Simulation summary

HSE06 hybrid DFT run on Ba4As2HBr in #166, -1.5% equibiaxial strain in (0001) finished: volume = 35.4 Å³/atom
HISS run on HfBe2 in #191 finished: volume = 13.1 Å³/atom
vdW-DF2 run on CoNiP in #129 finished: volume = 12.2 Å³/atom
DFT (PBEsol) run on Cs2SnSb2 in Ibam finished: volume = 45.8 Å³/atom
MS0 run on TiSnSe2Te2 in #12 finished: volume = 27.4 Å³/atom
DFT-LDA run on Pb3HgSe2Te2 in #160 finished: volume = 28.5 Å³/atom
PET-OMat-S (machine-learned potential) run on SnSiSe4 in I-4 finished: volume = 31.3 Å³/atom
r2SCAN meta-GGA run on NaGeCl3 in R3c finished: volume = 29.8 Å³/atom